Simulation summary

At the r2SCAN meta-GGA level, an O atom (bonded to 2 Ga and 1 Zn; 2.50 Å from the defect) at interstitial H (charge +1; as a hydroxyl; nearest metals Ga at 2.3 Å, Zn at 2.4 Å, Zn at 2.5 Å, Ga at 2.7 Å and Ga at 2.8 Å) in amorphous ternary oxide containing gallium and zinc in a mole ratio of 1 to 1 (remark: not checked against measurements; a learned potential made the glass; without the cell's charged background, about 0.2 eV higher per unit of positive charge; with the core hole its sign may differ) shows an initial-state O 1s binding energy relative to the average for oxygen in the defect-free film of -0.08 eV and a defect-induced initial-state shift in the O 1s binding energy of the same atom of 0.15 eV.
According to HSE06 hybrid DFT, interstitial palladium in Si-I (neutral) (remark: rough, as an atom is too loosely held to be harmonic) has a direction-independent on-site spring constant k of palladium of 3.1 eV/Å².
At the RPBE//rev-vdW-DF2 level, the reaction CCHCHCHC* → CHCHC* + CHC* on Al-terminated D023-ZrAl3(110) shows an intrinsic activation energy of the surface step, from the adsorbed reactant of 1.39 eV.
According to r2SCAN with HSE06 band edges, iridium at the niobium position in ferroelectric LiNbO3 has a zero-phonon line for electron capture in charge state +1 of 2.56 eV, an E_rel (e⁻ capture at q = +1) of 0.75 eV, an average phonon energy ⟨ħω⟩ for electron trapping at a defect of charge +1 of 80 meV, a lower-bound estimate of the Huang–Rhys parameter S for electron trapping in charge state +1 of 9.5, a classical electron capture barrier ΔEb (initial charge +1) of 1.08 eV and a FWHM at 300 K of the luminescence from electron capture by a centre of charge +1 of 0.60 eV.